Computed values

non-crystalline In–Ga–Zn oxide with [In]:[Ga]:[Zn] = 4:1:1, O atom (bonded to 2 In, 1 Ga and 1 Zn; 3.84 Å from the defect) at an O vacancy holding two H (charge 0; as two H on metals; the missing O was bonded to 3 In and 1 Ga; nearest metals In at 2.2 Å, In at 2.2 Å, In at 2.2 Å, Ga at 2.3 Å and In at 3.1 Å); r²SCAN (remark: not checked against measurements; a learned potential made the glass; with the core hole its sign may differ); O 1s BE shift (initial state only) vs. mean O BE of the defect-free film 0.17 eV; change in the atom's initial-state O 1s binding energy on introducing the defect 0.05 eV
Zr3Al (space group Pm-3m), Al vacancy; PBEsol + dilute-defect thermodynamics with r2SCAN vibrations (remark: the same calculation in r2SCAN missed its lab check on diffusion in compounds); log₁₀ of the thermal-equilibrium defect concentration per lattice site at 400 °C at exact stoichiometry -17.3; log10 of the equilibrium defect site fraction (per lattice site) at 400 °C, 0.2 at.% Al excess -19.6; log10 of the equilibrium defect site fraction (per lattice site) at 400 °C, 0.2 at.% Zr excess -14.9